HSE06 run on monoclinic ZrO₂, Ge(Zr)-V(O) pair, charge -1, spin 1/2, on the O site with 3 Zr at a mean 2.09 Å, about C1 symmetry, nucleus: O with 3 Zr at 2.06 to 2.16 Å, 2.76 Å from the atom with the most spin finished: isotropic ¹⁷O hyperfine coupling a = -11.7 MHz, axial ¹⁷O hyperfine coupling b (A∥ = a + 2b) = -1.39 MHz, quadrupole coupling eQVzz/h of ¹⁷O = -0.92 MHz, field-gradient asymmetry η = 0.40, net spin on the atom (in its Voronoi cell) = 0.017 electrons, net s spin on the atom (in its PAW sphere) = 0.001 electrons